DFT results

monoclinic BiInS3Sb2Te3 (space group Cm), Cm chemical order, 100% hetero-pairs
functional: r2SCAN meta-GGA
remark: doubtful: it includes the strain energy of another functional's geometry
formation energy: -0.3 eV atom⁻¹

tetragonal CoFe3Ta4 (space group I4/mmm)
functional: DFT (PBEsol)
formation energy: -0.2 eV atom⁻¹

trigonal AgLi3Se8Y4 (space group P-3m1)
functional: DFT-LDA
remark: doubtful: it includes the strain energy of another functional's geometry
formation energy: -1.6 eV atom⁻¹

rhombohedral Sb2SrZr (space group R-3m)
functional: RPA@r2SCAN
formation energy: -0.9 eV atom⁻¹